Computed values

near-interface V_N, Si3N4 on the polar faces of GaN, 6.0 Å inside GaN from its N-polar (000-1) interface with Si3N4 (interface 2), bonded to 4 Ga | r2SCAN (remark: one site in one model; one charge is only metastable; the same calculation in HSE06 missed its lab check) | Et − Ev (+1/0), GaN 2.38 eV | Et − Ev (0/-1), GaN 2.53 eV
near-interface Ga dangling bond with three N back-bonds at SiO2 on both polar faces of GaN, in the GaN, 0.7 Å away from interface 1 with SiO2, gallium face (0001) | HISS (remark: one site in one model; one charge is only metastable; the same calculation in HSE06 failed its lab check on Si and SiC) | Et − Ev (0/-1), GaN 4.41 eV
threefold-coordinated N with a dangling bond (bonded to three Ga) near the Al2SiO5/GaN(0001) interface, in the GaN, 1.2 Å away from interface 2 with Al2SiO5, nitrogen face (000-1) | r2SCAN (remark: one site in one model; the same calculation in HSE06 failed its lab check on Si and SiC) | Et − Ev (+1/0), GaN 0.30 eV | Et − Ev (0/-1), GaN 1.13 eV
nitrogen vacancy near the interface of (0001)-oriented GaN with Al2O3, GaN side of interface 1, the Ga-face (0001) of GaN facing Al2O3, 1.5 Å in, 4 Ga neighbours | HSE06 (remark: one site in one model; a metastable level; this method missed its lab check) | Et − Ev (0/-1), GaN 2.74 eV | depth of the (0/-1) level below the GaN conduction band minimum 0.47 eV | 0/-1 trap level above the valence band edge of amorphous Al2O3 3.15 eV | depth of the (0/-1) defect level below the conduction band edge of amorphous Al2O3 2.29 eV
near-interface H interstitial at coherently strained Al0.25Ga0.75N on GaN(0001), GaN side of interface 1 ((0001) Ga face, adjoining Al0.25Ga0.75N), distance 5.3 Å, bonded neighbors 1 N for charge +1 and 3 Ga for charge -1 | HSE06 (remark: one site in one model; a metastable level; this method missed its lab check) | Et − Ev (0/-1), GaN 2.02 eV | depth of the (0/-1) level below the GaN conduction band minimum 1.19 eV | Et − Ev (0/-1), Al0.25Ga0.75N 2.28 eV | depth of the (0/-1) level below the Al0.25Ga0.75N conduction band minimum 1.43 eV
interstitial H near the interface of pseudomorphic Al0.5Ga0.5N on GaN(0001), 5.3 Å into the GaN from interface 1, the Ga face, (0001), of GaN against Al0.5Ga0.5N, bonded to 1 N at charge +1, bonded to 3 Ga at charge -1 | TASK (remark: one site in one model; the same calculation in HSE06 missed its lab check) | Et − Ev (+1/-1), GaN 2.47 eV